Calculations on ruthenium-99 Mössbauer spectra of RhRuSbSc (space group F-43m) with DFT (r2SCAN) yield an isomer shift against Ru metal (Ru) of -0.68 mm/s and a quadrupole coupling (Ru) of 0.00 mm/s.
With DFT (r2SCAN), we obtain for the 99Ru Mössbauer spectrum of La2Ru2Ir3B4 (space group Fmmm) an isomer shift against Ru metal (Ru) of -0.30 mm/s, a quadrupole coupling (Ru) of 0.46 mm/s, a field gradient Vzz (Ru) of 5.95 ×10²¹ V/m² and a field gradient's asymmetry (Ru) of 0.31.
With DFT (r2SCAN), we obtain for ruthenium-99 Mössbauer spectra of Ga5Ni4Ru (space group P4/mmm) an isomer shift against Ru metal (Ru) of -0.58 mm/s, a quadrupole coupling (Ru) of 0.32 mm/s, a field gradient Vzz (Ru) of 4.19 ×10²¹ V/m² and a field gradient's asymmetry (Ru) of 0.00.
Calculations on ruthenium-99 Mössbauer spectra of MgRu4Ta3 (space group I4/mmm) with DFT (r2SCAN) yield an isomer shift against Ru metal (Ru) of -0.10 mm/s, a quadrupole coupling (Ru) of 0.02 mm/s, a field gradient Vzz (Ru) of 0.21 ×10²¹ V/m² and a field gradient's asymmetry (Ru) of 0.94.
With DFT (r2SCAN), we obtain for the 99Ru Mössbauer spectrum of Y5RuPd4 (space group P4/mmm) an isomer shift against Ru metal (Ru) of -0.13 mm/s, a quadrupole coupling (Ru) of 0.25 mm/s, a field gradient Vzz (Ru) of 3.21 ×10²¹ V/m² and a field gradient's asymmetry (Ru) of 0.00.
With DFT (r2SCAN), we obtain for ruthenium-99 Mössbauer spectra of AsDyORu (space group P4/nmm) an isomer shift against Ru metal (Ru) of -0.47 mm/s, a quadrupole coupling (Ru) of 0.38 mm/s, a field gradient Vzz (Ru) of 4.90 ×10²¹ V/m² and a field gradient's asymmetry (Ru) of 0.00.
Calculations on ruthenium-99 Mössbauer spectra of Mg8RuZn2 (space group C2/m) with DFT (r2SCAN) yield an isomer shift against Ru metal (Ru) of -0.43 mm/s, a quadrupole coupling (Ru) of -0.19 mm/s, a field gradient Vzz (Ru) of -2.46 ×10²¹ V/m² and a field gradient's asymmetry (Ru) of 0.40.
With DFT (r2SCAN), we obtain for ruthenium-99 Mössbauer spectra of Ba3N3Ru (space group P63/m) an isomer shift against Ru metal (Ru) of 0.42 mm/s, a quadrupole coupling (Ru) of 0.22 mm/s, a field gradient Vzz (Ru) of 2.78 ×10²¹ V/m² and a field gradient's asymmetry (Ru) of 0.00.
With DFT (r2SCAN), we obtain for the 99Ru Mössbauer spectrum of Ru2NbAl (space group P4/mmm) an isomer shift against Ru metal (Ru) of -0.20 mm/s, a quadrupole coupling (Ru) of -0.32 mm/s, a field gradient Vzz (Ru) of -4.15 ×10²¹ V/m² and a field gradient's asymmetry (Ru) of 0.00.
Calculations on ruthenium-99 Mössbauer spectra of ordered Ba0.5Sr0.5RuSi (space group P4mm) with r2SCAN+rVV10 yield an isomer shift against Ru metal (Ru) of -0.32 mm/s, a quadrupole coupling (Ru) of 0.78 mm/s, a field gradient Vzz (Ru) of 10.1 ×10²¹ V/m² and a field gradient's asymmetry (Ru) of 0.05.
With DFT (r2SCAN), we obtain for ruthenium-99 Mössbauer spectra of RuTa3Ti2 (space group P63/mmc) an isomer shift against Ru metal (Ru) of 0.30 mm/s, a quadrupole coupling (Ru) of 0.39 mm/s, a field gradient Vzz (Ru) of 5.03 ×10²¹ V/m² and a field gradient's asymmetry (Ru) of 0.00.
With DFT (r2SCAN), we obtain for ruthenium-99 Mössbauer spectra of Cd2Na3O6Ru (space group C2/m) an isomer shift against Ru metal (Ru) of 0.04 mm/s, a quadrupole coupling (Ru) of -0.18 mm/s, a field gradient Vzz (Ru) of -2.28 ×10²¹ V/m² and a field gradient's asymmetry (Ru) of 0.30.
With DFT (r2SCAN), we obtain for ruthenium-99 Mössbauer spectra of RuTi2 (space group Cmcm) an isomer shift against Ru metal (Ru) of 0.09 mm/s, a quadrupole coupling (Ru) of -0.18 mm/s, a field gradient Vzz (Ru) of -2.29 ×10²¹ V/m² and a field gradient's asymmetry (Ru) of 0.41.
Calculations on ruthenium-99 Mössbauer spectra of HfRuSi (space group P-62m) with DFT (r2SCAN) yield an isomer shift against Ru metal (Ru) of -0.23 mm/s, a quadrupole coupling (Ru) of 0.27 mm/s, a field gradient Vzz (Ru) of 3.47 ×10²¹ V/m² and a field gradient's asymmetry (Ru) of 0.19.
With DFT (r2SCAN), we obtain for ruthenium-99 Mössbauer spectra of Rh2RuY3 (space group P4/mmm) an isomer shift against Ru metal (Ru) of -0.18 mm/s, a quadrupole coupling (Ru) of 0.19 mm/s, a field gradient Vzz (Ru) of 2.48 ×10²¹ V/m² and a field gradient's asymmetry (Ru) of 0.00.
Calculations on ruthenium-99 Mössbauer spectra of Ga3NiRu2 (space group P4/mmm) with DFT (r2SCAN) yield an isomer shift against Ru metal (Ru) of -0.59 mm/s, a quadrupole coupling (Ru) of 0.05 mm/s, a field gradient Vzz (Ru) of 0.67 ×10²¹ V/m² and a field gradient's asymmetry (Ru) of 0.00.
Calculations on the 99Ru Mössbauer spectrum of ScRuPtIn (space group F-43m) with DFT (r2SCAN) yield an isomer shift against Ru metal (Ru) of -0.66 mm/s and a quadrupole coupling (Ru) of 0.00 mm/s.
Calculations on the 99Ru Mössbauer spectrum of La6RuAu5 (space group Immm) with DFT (r2SCAN) yield an isomer shift against Ru metal (Ru) of 0.14 mm/s and a quadrupole coupling (Ru) of 0.03 mm/s.
Calculations on ruthenium-99 Mössbauer spectra of RuTe6Ti3 (space group R-3) with DFT (r2SCAN) yield an isomer shift against Ru metal (Ru) of -0.78 mm/s, a quadrupole coupling (Ru) of 0.05 mm/s, a field gradient Vzz (Ru) of 0.70 ×10²¹ V/m² and a field gradient's asymmetry (Ru) of 0.00.
Calculations on ruthenium-99 Mössbauer spectra of FeIr4Rh2Ru (space group P4/mmm) with DFT (r2SCAN) yield an isomer shift against Ru metal (Ru) of -0.15 mm/s, a quadrupole coupling (Ru) of -0.06 mm/s, a field gradient Vzz (Ru) of -0.75 ×10²¹ V/m² and a field gradient's asymmetry (Ru) of 0.41.
Calculations on ruthenium-99 Mössbauer spectra of skutterudite P12Ru4Y with DFT (r2SCAN) yield an isomer shift against Ru metal (Ru) of -0.19 mm/s, a quadrupole coupling (Ru) of 0.68 mm/s, a field gradient Vzz (Ru) of 8.81 ×10²¹ V/m² and a field gradient's asymmetry (Ru) of 0.00.
Calculations on the 99Ru Mössbauer spectrum of Ba2RhRuO6 (space group C2/m) with DFT (r2SCAN) yield an isomer shift against Ru metal (Ru) of -0.17 mm/s and a quadrupole coupling (Ru) of 0.03 mm/s.
Calculations on ruthenium-99 Mössbauer spectra of Mn3RuZr2 (space group P63/mmc) with DFT (r2SCAN) yield an isomer shift against Ru metal (Ru) of 0.12 mm/s, a quadrupole coupling (Ru) of -0.13 mm/s, a field gradient Vzz (Ru) of -1.62 ×10²¹ V/m² and a field gradient's asymmetry (Ru) of 0.09.
Calculations on ruthenium-99 Mössbauer spectra of NbRhRuZn (space group F-43m) with DFT (r2SCAN) yield an isomer shift against Ru metal (Ru) of -0.33 mm/s and a quadrupole coupling (Ru) of 0.00 mm/s.
Calculations on ruthenium-99 Mössbauer spectra of Ag3Cl6I2Ru (space group C2/m) with r2SCAN+rVV10 yield an isomer shift against Ru metal (Ru) of -0.41 mm/s, a quadrupole coupling (Ru) of -0.73 mm/s, a field gradient Vzz (Ru) of -9.41 ×10²¹ V/m² and a field gradient's asymmetry (Ru) of 0.07.
Calculations on ruthenium-99 Mössbauer spectra of BeRu2W (space group Fm-3m) with DFT (r2SCAN) yield an isomer shift against Ru metal (Ru) of -0.16 mm/s and a quadrupole coupling (Ru) of 0.00 mm/s.
Calculations on ruthenium-99 Mössbauer spectra of I10La6Ru (space group P-1) with r2SCAN+rVV10 yield an isomer shift against Ru metal (Ru) of 0.50 mm/s, a quadrupole coupling (Ru) of 2.55 mm/s, a field gradient Vzz (Ru) of 33.0 ×10²¹ V/m² and a field gradient's asymmetry (Ru) of 0.05.
Calculations on ruthenium-99 Mössbauer spectra of MoRu2V8 (space group C2/m) with DFT (r2SCAN) yield an isomer shift against Ru metal (Ru) of 0.20 mm/s, a quadrupole coupling (Ru) of -0.18 mm/s, a field gradient Vzz (Ru) of -2.37 ×10²¹ V/m² and a field gradient's asymmetry (Ru) of 0.01.
Calculations on ruthenium-99 Mössbauer spectra of LaO6Ru2Sr (space group Pmn21) with DFT (r2SCAN) yield an isomer shift against Ru metal (Ru) of -0.48 mm/s, a quadrupole coupling (Ru) of 0.17 mm/s, a field gradient Vzz (Ru) of 2.23 ×10²¹ V/m² and a field gradient's asymmetry (Ru) of 0.97.
With DFT (r2SCAN), we obtain for the 99Ru Mössbauer spectrum of Ca3Ru4Ge4 (space group I-43m) an isomer shift against Ru metal (Ru) of -0.38 mm/s, a quadrupole coupling (Ru) of -0.34 mm/s, a field gradient Vzz (Ru) of -4.40 ×10²¹ V/m² and a field gradient's asymmetry (Ru) of 0.00.
Calculations on the 99Ru Mössbauer spectrum of NbFeRu2 (space group Fm-3m) with DFT (r2SCAN) yield an isomer shift against Ru metal (Ru) of -0.13 mm/s and a quadrupole coupling (Ru) of 0.00 mm/s.
With DFT (r2SCAN), we obtain for ruthenium-99 Mössbauer spectra of RuYZn2 (space group Pnma) an isomer shift against Ru metal (Ru) of -0.18 mm/s, a quadrupole coupling (Ru) of 0.83 mm/s, a field gradient Vzz (Ru) of 10.7 ×10²¹ V/m² and a field gradient's asymmetry (Ru) of 0.15.